First-principles data

[DFT (r2SCAN)] rhenium at the [1-10] tilt Σ11 (113) symmetric coincidence-site-lattice grain boundary in FCC Cu, solute swapped for a Cu atom 2.2 Å from the plane of the boundary, one per 0.85 nm² of boundary area (remark: this method missed its lab check): segregation energy from a substitutional site in bulk Cu (negative if bound) = -0.07 eV